{"formula": "VTlLi2Se4", "sg": "I-42m, tetragonal", "xc": "r2SCAN+rVV10", "Tl 6s PDOS per atom integrated over occupied states": 1.9, "VBM-referenced center of mass of the occupied Tl 6s partial DOS [eV]": -4.31, "Tl 6p PDOS per atom integrated over occupied states": 1.0, "V 3d PDOS per atom integrated over occupied states": 3.7, "VBM-referenced center of mass of the occupied V 3d partial DOS [eV]": -2.38, "Se 4p PDOS per atom integrated over occupied states": 4.7}
{"formula": "Pd2NdGe2", "sg": "I4/mmm, tetragonal", "xc": "r2SCAN meta-GGA", "Ge 4p PDOS per atom integrated over occupied states": 2.9, "DOS-weighted average of E − E_F over occupied Ge 4p states [eV]": -3.28}
{"formula": "C4H12Cl2CoN20", "sg": "P4nc, tetragonal", "xc": "r2SCAN+rVV10", "Co 3d PDOS per atom integrated over occupied states": 7.5, "VBM-referenced center of mass of the occupied Co 3d partial DOS [eV]": -1.03, "C 2p PDOS per atom integrated over occupied states": 1.6, "VBM-referenced center of mass of the occupied C 2p partial DOS [eV]": -6.99, "N 2p PDOS per atom integrated over occupied states": 3.1, "VBM-referenced center of mass of the occupied N 2p partial DOS [eV]": -5.68}
{"formula": "RuCo4Sc5", "sg": "P4/mmm, tetragonal", "xc": "r2SCAN meta-GGA", "Sc 3d PDOS per atom integrated over occupied states": 2.0, "DOS-weighted average of E − E_F over occupied Sc 3d states [eV]": -1.70, "Co 3d PDOS per atom integrated over occupied states": 7.9, "DOS-weighted average of E − E_F over occupied Co 3d states [eV]": -1.63, "Ru 4d PDOS per atom integrated over occupied states": 7.6, "DOS-weighted average of E − E_F over occupied Ru 4d states [eV]": -1.80}
{"formula": "Fe3Dy2Si5", "sg": "P4/mnc, tetragonal", "xc": "r2SCAN meta-GGA", "Dy 5d PDOS per atom integrated over occupied states": 2.5, "DOS-weighted average of E − E_F over occupied Dy 5d states [eV]": -3.15, "Fe 3d PDOS per atom integrated over occupied states": 7.1, "DOS-weighted average of E − E_F over occupied Fe 3d states [eV]": -1.92, "Si 3p PDOS per atom integrated over occupied states": 2.8, "DOS-weighted average of E − E_F over occupied Si 3p states [eV]": -4.02}
{"formula": "Zr2HfSe6", "sg": "P-31m, trigonal", "xc": "r2SCAN+rVV10", "Hf 5d PDOS per atom integrated over occupied states": 2.7, "Zr 4d PDOS per atom integrated over occupied states": 2.7, "Se 4p PDOS per atom integrated over occupied states": 4.5, "VBM-referenced center of mass of the occupied Se 4p partial DOS [eV]": -2.56}
{"formula": "Ca6Se5S", "sg": "C2/m, monoclinic", "xc": "r2SCAN+rVV10", "Se 4p PDOS per atom integrated over occupied states": 5.4, "VBM-referenced center of mass of the occupied Se 4p partial DOS [eV]": -1.51, "S 3p PDOS per atom integrated over occupied states": 5.4, "VBM-referenced center of mass of the occupied S 3p partial DOS [eV]": -1.77}
{"formula": "ordered GaSb0.5P0.5", "sg": "I-42d, tetragonal", "xc": "r2SCAN meta-GGA", "Ga 4s PDOS per atom integrated over occupied states": 1.1, "VBM-referenced center of mass of the occupied Ga 4s partial DOS [eV]": -7.10, "Ga 4p PDOS per atom integrated over occupied states": 1.9, "Sb 5s PDOS per atom integrated over occupied states": 1.4, "VBM-referenced center of mass of the occupied Sb 5s partial DOS [eV]": -9.36, "Sb 5p PDOS per atom integrated over occupied states": 3.4}
{"formula": "CaMg2MoN4", "sg": "Pmn21", "xc": "r2SCAN meta-GGA", "Mo 4d PDOS per atom integrated over occupied states": 3.8, "VBM-referenced center of mass of the occupied Mo 4d partial DOS [eV]": -3.26, "N 2p PDOS per atom integrated over occupied states": 4.5, "VBM-referenced center of mass of the occupied N 2p partial DOS [eV]": -1.71}
{"formula": "TaW3", "sg": "Cm", "xc": "r2SCAN meta-GGA", "Ta 5d PDOS per atom integrated over occupied states": 4.0, "DOS-weighted average of E − E_F over occupied Ta 5d states [eV]": -2.43, "W 5d PDOS per atom integrated over occupied states": 4.9, "DOS-weighted average of E − E_F over occupied W 5d states [eV]": -2.65}
{"formula": "PaCs2I4Br2", "sg": "C2/m, monoclinic", "xc": "r2SCAN+rVV10", "Cs 5p PDOS per atom integrated over occupied states": 6.0, "VBM-referenced center of mass of the occupied Cs 5p partial DOS [eV]": -8.82, "Pa 6d PDOS per atom integrated over occupied states": 2.4, "Pa 5f PDOS per atom integrated over occupied states": 1.8, "VBM-referenced center of mass of the occupied Pa 5f partial DOS [eV]": -1.07, "I 5p PDOS per atom integrated over occupied states": 5.4}
{"formula": "C10H6F4O4", "sg": "P21/c", "xc": "r2SCAN+rVV10", "F 2p PDOS per atom integrated over occupied states": 5.2, "VBM-referenced center of mass of the occupied F 2p partial DOS [eV]": -5.85}
{"formula": "K2Sn(OH)6", "sg": "R-3", "xc": "r2SCAN meta-GGA", "O 2p PDOS per atom integrated over occupied states": 5.1, "VBM-referenced center of mass of the occupied O 2p partial DOS [eV]": -1.84, "H 1s PDOS per atom integrated over occupied states": 0.3, "VBM-referenced center of mass of the occupied H 1s partial DOS [eV]": -4.73}
{"formula": "AuIr4La8", "sg": "R-3m, rhombohedral", "xc": "r2SCAN meta-GGA", "Au 5d PDOS per atom integrated over occupied states": 9.6, "DOS-weighted average of E − E_F over occupied Au 5d states [eV]": -5.16}
{"formula": "NbTa2Te6", "sg": "C2/m, monoclinic", "xc": "r2SCAN+rVV10", "Te 5p PDOS per atom integrated over occupied states": 4.2, "DOS-weighted average of E − E_F over occupied Te 5p states [eV]": -3.00}
{"formula": "Fe5MoTi2B2", "sg": "P4/mbm, tetragonal", "xc": "r2SCAN meta-GGA", "Ti 3d PDOS per atom integrated over occupied states": 2.8, "DOS-weighted average of E − E_F over occupied Ti 3d states [eV]": -2.44, "Mo 4d PDOS per atom integrated over occupied states": 5.2, "DOS-weighted average of E − E_F over occupied Mo 4d states [eV]": -3.68, "Fe 3d PDOS per atom integrated over occupied states": 6.9, "DOS-weighted average of E − E_F over occupied Fe 3d states [eV]": -2.28}